Computed values

* F2HLi (#166), O_F defect, substituted fraction x = 1/16: PBE+D3 calculated maximum bandgap in the neighbourhood of the Fermi energy 6.596 eV, calculated ε(lowest unoccupied) − ε(highest occupied) 0.000 eV
* MgZn5O6 (P3m1), Ag substituting for Zn (site 2 of 5), 1 in 15: LDA calculated maximum bandgap in the neighbourhood of the Fermi energy 0.743 eV, calculated ε(lowest unoccupied) − ε(highest occupied) 0.000 eV
* AlBN2 (#6): HSE06@PBE calculated maximum bandgap in the neighbourhood of the Fermi energy 2.628 eV, calculated ε(lowest unoccupied) − ε(highest occupied) 2.628 eV
* rhombohedral NaNbO3 (#161): rev-vdW-DF2+U calculated maximum bandgap in the neighbourhood of the Fermi energy 2.726 eV, calculated ε(lowest unoccupied) − ε(highest occupied) 2.726 eV [experiment: NaNbO3 (Pbcm): band gap = 3.4 eV (approximate typical value)]
* InGa2AlO6 (R3), Hg substituting for In, 1 in 4: PBEsol calculated maximum bandgap in the neighbourhood of the Fermi energy 2.019 eV, calculated ε(lowest unoccupied) − ε(highest occupied) 0.000 eV
* Ag2LiNaO2 (#15), V_Li^× defect, cell size N_atoms = 24: PBE+D3 calculated maximum bandgap in the neighbourhood of the Fermi energy 1.243 eV, calculated ε(lowest unoccupied) − ε(highest occupied) 0.000 eV
* MoS4Se2W2, V_S^× defect (site 2 of 4) in a sheet, cell size N_atoms = 27: HSE06@PBE calculated maximum bandgap in the neighbourhood of the Fermi energy 1.906 eV, calculated ε(lowest unoccupied) − ε(highest occupied) 1.906 eV
* ordered W0.5Mo0.5Te2 (#164), Bi_Te defect (site 4 of 4), x_Bi = 4.17%: rev-vdW-DF2 calculated maximum bandgap in the neighbourhood of the Fermi energy 0.524 eV, calculated ε(lowest unoccupied) − ε(highest occupied) 0.000 eV
* MoS6W2, V_S^× defect (next to 2 Mo and 1 W) in a sheet, cell size N_atoms = 27: PBE calculated maximum bandgap in the neighbourhood of the Fermi energy 1.024 eV, calculated ε(lowest unoccupied) − ε(highest occupied) 1.024 eV
* Al2GaInO6 (#146), Ge_Ga defect, substituted fraction x = 1/4: mBJ calculated maximum bandgap in the neighbourhood of the Fermi energy 4.323 eV, calculated ε(lowest unoccupied) − ε(highest occupied) 0.000 eV
* ordered Sn0.2Si0.8C (#156), Ge_Sn defect, substituted fraction x = 1/4: r2SCAN calculated maximum bandgap in the neighbourhood of the Fermi energy 1.388 eV, calculated ε(lowest unoccupied) − ε(highest occupied) 1.388 eV
* wurtzite AlN (P63mc), O substituting for N, under +0.75% of biaxial strain in the (0001) plane, 1 in 18: rSCAN calculated maximum bandgap in the neighbourhood of the Fermi energy 4.282 eV, calculated ε(lowest unoccupied) − ε(highest occupied) 0.000 eV [experiment: undoped AlN (wurtzite, P63mc): band gap = 6.02 eV (298 K)]